DFT results

Compound	Space group	Case	Method	Remark	Result	observed
Sc4C2F	R-3m	neutral scandium monovacancy (6-fold site), supercell size: 28 atoms, reference: pure elements	DFT (r2SCAN)	-	defect formation energy 2.7 eV	-
Ru6Hf2C	Fm-3m	-	hybrid DFT (HSE06)	-	density of states within about 0.2 eV of the Fermi level 0.492 states/eV per atom	-
Mg5Au6Ga	C2/m	neutral Mg-on-Au antisite (next to 6 Au, 1 Ga and 7 Mg), 24-atom cell	DFT (r2SCAN)	-	mean outward shift of the defect site's first shell of neighbours -0.004 Å; largest shift of a host atom 0.300 Å	-
(100)-oriented Ag4ScY surface	Cmmm	d_slab = 5.1 Å	DFT (r2SCAN)	-	mean distance to the nearest neighbour 2.855 Å; distance between the film's outermost nuclei 2.958 Å; shortest distance between two atoms 2.823 Å	-
Al7Co5Pt2	P2/m	-	TPSS	-	density of states within about 0.4 eV of the Fermi level 0.371 states/eV per atom; spin polarisation near the Fermi level 39.91 %; largest spin moment on one atom 0.697 μB	-
NiSiP2	P3m1	tin atom occupying a silicon lattice site, 25% Sn doping	vdW-DF3-opt1	-	density of states within about 0.4 eV of the Fermi level 0.382 states/eV per atom	-
Sn4SeTe3	P2/c	As substituting for Se, 1 in 4	optB88-vdW	doubtful: it includes the strain energy of another functional's geometry	substitution energy 0.9 eV	-
Zn3SbI3	Pm	neutral zinc antisite on the antimony site, supercell size: 28 atoms, reference: pure elements	DFT (r2SCAN)	-	defect formation energy 2.5 eV	-
AgAuMg2	-	film, in (110) orientation,, ~9 Å thick, outermost Ag replaced by Pd	DFT (PBEsol)	doubtful	density of states within about 0.2 eV of the Fermi level 0.393 states/eV per atom	-
SnAg3La4	I4/mmm	bismuth atom occupying a tin lattice site, 1 of 4 replaced	r2SCAN+SOC	-	density of states within about 0.4 eV of the Fermi level 0.972 states/eV per atom	-
(110)-oriented NiRu2Sc3 surface	P4/mmm	d_slab = 9.0 Å	vdW-DF-cx	doubtful: it includes the strain energy of another functional's geometry	surface energy 2.2 J/m2	-
PdIrLa4Te2	P2/m	-	DFT (r2SCAN)	-	density of states within about 0.4 eV of the Fermi level 0.617 states/eV per atom	-
ordered InTe0.25Se0.375S0.375	-	neutral tellurium monovacancy (site 2 of 2) in a sheet, supercell size: 32 atoms	DFT (PBEsol)	doubtful	electron affinity 4.7 eV	-
Ta2PtS2Se4	C2/m	-	r2SCAN-L	-	density of states within about 0.2 eV of the Fermi level 0.148 states/eV per atom	-
AgTlK2H4	Imm2	-	PET-MAD-S 1.6 (machine-learned potential)	-	volume 18 Å³/atom	-
Cu2Sb2S5	-	atomically thin sheet	N12	-	work function 5.7 eV	-
cadmium diarsenide (CdAs2)	I4122	zinc atom occupying an arsenic lattice site, 1 of 16 replaced	AK13	-	theoretical widest gap near the Fermi level 0.747 eV; theoretical gap between filled and empty levels 0.000 eV	undoped CdAs2 (tetragonal, I4122): band gap = 1.0 eV
(100)-oriented Cu5Pd2Rh surface	I4/mmm	d_slab = 3.8 Å	hybrid DFT (HSE06)	-	density of states within about 0.2 eV of the Fermi level 0.404 states/eV per atom	-
Mo2WTaN4	P-3m1	neutral interstitial hydrogen atom, supercell size: 32 atoms, reference: pure elements	PET-OMat-S (machine-learned potential)	-	defect formation energy 1.7 eV	-
Hg3Cd4S6Se	R3m	-	DFT (r2SCAN)	-	lattice constant a 4.198 Å; lattice constant c 71.93 Å	-
In8Ag4La	C2/m	-	HSE03	-	density of states within about 0.4 eV of the Fermi level 0.308 states/eV per atom	-
Bi5Ga2Ba5	C2/m	-	DFT (r2SCAN)	-	volume 38 Å³/atom	-
In2AsBi	I-42d	cadmium atom occupying an indium lattice site, 1 of 16 replaced	DFT (r2SCAN)	doubtful: the moment doesn't fit the electron count, so bands are partly filled on this k-mesh	theoretical gap between filled and empty levels 0.000 eV	-
ordered Hf0.25Zr0.75S2	P2/m	atomically thin sheet, 2-layer-thick film	HSE06+D3(BJ)	-	theoretical band gap 1.9 eV	-
(10-10)-oriented V3Ag2S6Se surface	P-62m	d_slab = 14.1 Å	DFT (LDA)	doubtful: it includes the strain energy of another functional's geometry	surface energy 1.2 J/m2	-
WTa2C3	I4/mmm	-	DFT (PBEsol)	-	bulk modulus 358 GPa	-
(100)-oriented NiPdCo surface	C2/m	d_slab = 10.6 Å	hybrid DFT (HSE06)	-	net moment 1.1 μB/atom	-
TaTi	Cmmm	-	DFT (PBEsol)	-	theoretical band gap 0.0 eV	-
Ag2CaBa2S4	C2/m	-	DFT (PBEsol)	-	bulk modulus 56 GPa	-
(11-20)-oriented Al3Cu4 surface	R3m	d_slab = 5.4 Å	hybrid DFT (HSE06)	-	work function 4.2 eV	-
(10-11)-oriented TaSc6O12 surface	R-3	d_slab = 11.8 Å	DFT (r2SCAN)	-	work function 6.9 eV	-
Sc2As	P4/nmm	(001) surface, 7.4 Å film	DFT (PBEsol)	-	density of states within about 0.2 eV of the Fermi level 0.967 states/eV per atom	-